Calculated properties

When one impact of a neutral 50 eV Ar atom on Si(111):H (one H per top Si atom) after exchange of 7.8 H per nm² for F (perpendicular incidence, path 1.72 Å from F lying 1.6 Å above the top and 1.72 Å from Si lying at the top itself, slab temperature 0 K, depths referenced to the highest host atom, positive downward) is calculated with r2SCAN molecular dynamics (remark: one trajectory, not a mean), the instantaneous projectile kinetic energy (t = 0.8 fs) is 50.02 eV, the instantaneous projectile kinetic energy (t = 5 fs) is 49.93 eV, the instantaneous projectile kinetic energy (t = 9.2 fs) is 49.24 eV, the instantaneous projectile kinetic energy (t = 13.4 fs) is 47.09 eV, the instantaneous projectile kinetic energy (t = 17.7 fs) is 44.44 eV and the instantaneous projectile kinetic energy (t = 22.1 fs) is 40.41 eV.
When one impact of a neutral 5 eV H atom on reconstructed F-terminated a-Al2O3 surface (normally incident, aimed 1.32 Å from F at height 0.7 Å and 1.45 Å from Al at depth 0.5 Å, substrate temperature 0 K, depths relative to the highest substrate atom, negative above it) is calculated with r2SCAN molecular dynamics (remark: one trajectory, not a mean; a learned potential made the glass), the instantaneous projectile kinetic energy (t = 0.3 fs) is 5.01 eV, the instantaneous projectile kinetic energy (t = 2.3 fs) is 5.00 eV, the instantaneous projectile kinetic energy (t = 4.4 fs) is 4.88 eV, the instantaneous projectile kinetic energy (t = 6.4 fs) is 4.55 eV, the instantaneous projectile kinetic energy (t = 8.6 fs) is 4.14 eV and the instantaneous projectile kinetic energy (t = 10.8 fs) is 3.47 eV.
When one impact of a neutral 50 eV Ar atom on MoS2 (monolayer) (incident angle 75° (0° = normal), undeflected path 1.18 Å from one S and 0.63 Å from a second, both in the top layer, sample at 0 K, depths referenced to the topmost host atom, negative outward) is calculated with r2SCAN molecular dynamics (remark: one trajectory, not a mean), the instantaneous projectile kinetic energy (t = 0.8 fs) is 50.02 eV, the instantaneous projectile kinetic energy (t = 5 fs) is 50.00 eV, the instantaneous projectile kinetic energy (t = 9.2 fs) is 49.99 eV, the instantaneous projectile kinetic energy (t = 13.4 fs) is 49.99 eV, the instantaneous projectile kinetic energy (t = 17.6 fs) is 49.99 eV and the instantaneous projectile kinetic energy (t = 21.8 fs) is 49.89 eV.
When one impact of a neutral 50 eV Ar atom on restructured a-Si3N4 with NH2 and NH (incident 75° off normal, on a line 0.93 Å from H 0.8 Å below the top and 1.55 Å from N 1.4 Å below the top, slab at 0 K, depth measured down from the highest host atom, negative above it) is calculated with r2SCAN molecular dynamics (remark: one trajectory, not a mean; a learned potential made the glass), the instantaneous projectile kinetic energy (t = 0.8 fs) is 50.05 eV, the instantaneous projectile kinetic energy (t = 5 fs) is 50.00 eV, the instantaneous projectile kinetic energy (t = 9.2 fs) is 49.59 eV, the instantaneous projectile kinetic energy (t = 13.4 fs) is 47.52 eV, the instantaneous projectile kinetic energy (t = 17.8 fs) is 42.98 eV and the instantaneous projectile kinetic energy (t = 18.6 fs) is 42.25 eV.
We ran r2SCAN molecular dynamics on one impact of a neutral 25 eV Ar atom on free monolayer of h-BN (incident along the normal, aimed at a point 0.1 Å from the middle of the widest gap between the top atoms, on a line that passes 1.35 Å from N at the top and 1.38 Å from B at the top, slab at 0 K, depths below the host's highest atom, negative above it) (remark: one trajectory, not a mean) and found that its instantaneous projectile kinetic energy (t = 1.2 fs) is 25.02 eV, its instantaneous projectile kinetic energy (t = 7.1 fs) is 24.67 eV, its instantaneous projectile kinetic energy (t = 13 fs) is 22.22 eV, its instantaneous projectile kinetic energy (t = 20.6 fs) is 11.49 eV, its instantaneous projectile kinetic energy (t = 22 fs) is 9.16 eV and its instantaneous projectile kinetic energy (t = 49.1 fs) is 0.72 eV.
We ran r2SCAN molecular dynamics on one impact of a neutral 25 eV Kr atom on amorphous SiO2 with 1.4 free OH per nm² (incident along the normal, on a line that passes 0.34 Å from O 0.6 Å below the top and 1.46 Å from Si 1.2 Å below the top, slab at 0 K, depths below the host's highest atom, negative above it) (remark: the total energy wasn't well conserved; one trajectory, not a mean; a learned potential made the glass) and found that its instantaneous projectile kinetic energy (t = 1.3 fs) is 25.02 eV, its instantaneous projectile kinetic energy (t = 10.3 fs) is 24.81 eV, its instantaneous projectile kinetic energy (t = 19.3 fs) is 22.80 eV, its instantaneous projectile kinetic energy (t = 28.3 fs) is 15.56 eV, its instantaneous projectile kinetic energy (t = 29.8 fs) is 14.22 eV and its instantaneous projectile kinetic energy (t = 43.2 fs) is 7.71 eV.
We ran r2SCAN molecular dynamics on one impact of a neutral 25 eV Kr atom on GaN(0001) with three Cl for every four top Ga atoms (normally incident, aimed 1.42 Å from Cl at height 1.8 Å and 0.16 Å from Ga at depth 0.1 Å, substrate temperature 0 K, depths relative to the highest substrate atom, negative above it) (remark: one trajectory, not a mean) and found that its instantaneous projectile kinetic energy (t = 1.3 fs) is 25.03 eV, its instantaneous projectile kinetic energy (t = 9.8 fs) is 24.97 eV, its instantaneous projectile kinetic energy (t = 18.4 fs) is 24.18 eV, its instantaneous projectile kinetic energy (t = 27.1 fs) is 21.06 eV, its instantaneous projectile kinetic energy (t = 38.2 fs) is 14.85 eV and its instantaneous projectile kinetic energy (t = 51.4 fs) is 11.27 eV.
When one impact of a neutral 35 eV Ar atom on initially bare Cu(111) after adding 9.1 Cl per nm² (polar angle 0°, aim offset 0.1 Å from the middle of the largest open gap between the top atoms, incoming line 0.09 Å from Cu (0.5 Å below top) and 1.39 Å from Cu (2.5 Å below top), 0 K substrate, depths below the host's highest atom, negative above it) is calculated with r2SCAN molecular dynamics (remark: one trajectory, not a mean), the instantaneous projectile kinetic energy (t = 38.1 fs) is 3.31 eV, the instantaneous projectile kinetic energy (t = 54.5 fs) is 3.77 eV, the instantaneous projectile kinetic energy (t = 69.4 fs) is 3.97 eV, the instantaneous projectile kinetic energy (t = 84.1 fs) is 4.13 eV, the instantaneous projectile kinetic energy (t = 98.6 fs) is 4.17 eV and the instantaneous projectile kinetic energy (t = 113.1 fs) is 4.16 eV.
When one impact of a neutral 25 eV Ne atom on bare W(110) surface (arriving at 90° to the surface plane, directed at a point 0.1 Å from the highest tungsten atom, line of approach 0.10 Å from top W and 1.48 Å from W 2.1 Å down from the top, target at 0 K, depths beneath the host's outermost atom, negative toward the vacuum) is calculated with r2SCAN molecular dynamics (remark: one trajectory, not a mean), the instantaneous projectile kinetic energy (t = 0.8 fs) is 25.02 eV, the instantaneous projectile kinetic energy (t = 5 fs) is 25.01 eV, the instantaneous projectile kinetic energy (t = 9.3 fs) is 24.78 eV, the instantaneous projectile kinetic energy (t = 13.5 fs) is 22.58 eV, the instantaneous projectile kinetic energy (t = 19.1 fs) is 0.10 eV and the instantaneous projectile kinetic energy (t = 21.7 fs) is 8.85 eV.
We ran r2SCAN molecular dynamics on one impact of a neutral 5 eV Cl atom on clean (100) surface of TiN (incident along the normal, aimed at a point 0.1 Å from the highest Ti atom, on a line that passes 0.10 Å from Ti 0.2 Å below the top and 0.10 Å from N 2.2 Å below the top, slab at 0 K, at the moment of the greatest force on the projectile) (remark: the total energy wasn't well conserved; one trajectory, not a mean) and found that its projectile kinetic energy is 0.55 eV.